According to LDA+SOC, Cs2MoI3Br3 (P-3m1) (-2% isotropic strain within the (0001) plane) has a density of states within about 0.4 eV of the Fermi level of 0.465 states/eV per atom, a largest spin moment on one atom of 1.760 μB and a largest orbital moment on one atom, in size of 0.154 μB.

At the DFT-PBEsol level, Cr2Os (Fd-3m) shows a lowest optical phonon at the zone centre (negative if imaginary) of 144.9 cm⁻¹.

At the DFT-r2SCAN level, KAg3CdC6N6 (P312) (+1% isotropic strain within the (0001) plane) shows a strain normal to the (0001) plane of -0.601 %.

According to DFT-HSE06, LaLi5 (F-43m) (remark: without LO-TO splitting) has a top optical phonon of 413 cm⁻¹.

At the HSE06+D3 level, La2SnBr2 (R-3m) (+2% isotropic strain within the (0001) plane) shows a calculated smallest direct gap of 1.002 eV, an energy relative to the unstrained cell of 5.920 meV/atom and a mean in-plane stress, positive in tension of 1.319 GPa.

According to DFT-r2SCAN, KMg4Bi3 (P4/mmm) has a volume of 32.0 Å³ per atom.

At the DFT (LDA) level, Nb4W2CoNi (R-3m) shows a net moment of 0.07 μB per atom.

At the DFT-HSE06 level, Cd3Mg3S2Se4 (P3m1) (under uniaxial strain of -3% in the [11-20] direction) shows a lattice constant a of 4.233 Å, a lattice constant c of 20.67 Å, a density of 4.183 g/cm³, a mean distance to the nearest neighbour of 2.540 Å, a shortest distance from Mg to its first shell of neighbours of 2.441 Å and a longest distance from Mg to its first shell of neighbours of 2.578 Å.

At the DFT-r2SCAN level, cubic CaF2 (+1.5% isotropic strain within the (110) plane) shows a hole mass (harmonic mean over directions) of 1.997 m_e, an energy relative to the unstrained cell of 2.806 meV/atom and a mean in-plane stress, positive in tension of 2.190 GPa.

At the DFT-PBEsol level, CsZnBiBr6 (P-31c) shows a hole mass (harmonic mean over directions) of 3.480 m_e.

According to rVV10, 2H-TaS2 (P6_3/mmc) (under uniaxial strain of +2.4% in the [1-100] direction) has a density of states within about 0.2 eV of the Fermi level of 0.846 states/eV per atom, an energy relative to the unstrained cell of 5.899 meV/atom and a uniaxial stress, positive in tension of 3.840 GPa.

According to DFT-r2SCAN, CaNi2Pd2Al6 (Amm2) (at the lattice parameters of CaNi2Pd2Ga6) has a density of states within about 0.4 eV of the Fermi level of 0.368 states/eV per atom.

According to DFT-HSE06, ZrNi2Si2 (I4/mmm) (+2% isotropic strain within the (001) plane) has a calculated band gap of 0.00 eV.

According to DFT-PBEsol, Co2CuAl (P4/mmm) (remark: without LO-TO splitting) has a top optical phonon of 370 cm⁻¹.

According to DFT-PBEsol, HgPbSe (P3m1) (remark: doubtful) has a lattice constant a of 4.300 Å.

According to SevenNet-0 (machine-learned potential), Y4Ta2O11 (P-1) has a bulk modulus of 165 GPa.

At the DFT (LDA) level, In5GaAs3Sb3 (Pmm2) (remark: doubtful: it includes the strain energy of another functional's geometry) shows an energy of formation of -0.14 eV per atom.

At the GW (G0W0@HSE06) level, Rb2MgIBr3 (Immm) (P = 6 GPa) shows a calculated band gap of 6.26 eV.

According to DFT-PBEsol, Pt2HgSn4 (R-3m) has a volume of 22.9 Å³ per atom.

At the WC level, Sn4Pb (P-3m1) (remark: without LO-TO splitting) shows a top optical phonon of 104 cm⁻¹.

According to HISS+SOC, Li2HfF6 (P-31m) has a calculated smallest direct gap of 11.21 eV.

According to HISS, TiCu5 (F-43m) (under uniaxial strain of +1.5% in the [110] direction) has a density of states within about 0.2 eV of the Fermi level of 0.452 states/eV per atom, an energy relative to the unstrained cell of 1.543 meV/atom and a uniaxial stress, positive in tension of 2.546 GPa.

At the DFT-PBEsol level, Ti3Se4 (C2/m) (under uniaxial strain of -0.75% in the [001] direction) shows a lattice constant a of 13.43 Å, a lattice constant b of 3.472 Å, a lattice constant c of 6.334 Å, a density of 5.818 g/cm³, a mean distance to the nearest neighbour of 2.536 Å and a shortest distance from Ti to its first shell of neighbours of 2.515 Å.

At the optB88-vdW+SOC level, Be5Fe (F-43m) (under uniaxial strain of -3% in the [001] direction) shows a net moment of 0.22 μB per atom.